DFT results

[r²SCAN+rVV10] Al3GaTe6 (space group No. 1), (1 0 -1) slab: surface energy σ = 0.5 J/m2
[r2SCAN] Ba2Sc10Mg6Zr14SiC19 (space group P-3m1): density = 4.46 g/cm3, energy relative to competing phases = 49 meV atom⁻¹, E_coh = 6.16 eV atom⁻¹, N(E_F) = 0.28 per eV per atom
[r2SCAN] HfHo2Os2Re6Sc (space group No. 156), (11-20) slab: surface energy σ = 2.6 J/m2
[r2SCAN] NaHfOBr3 (space group Cmmm): density = 4.67 g/cm3, E_coh = 4.48 eV atom⁻¹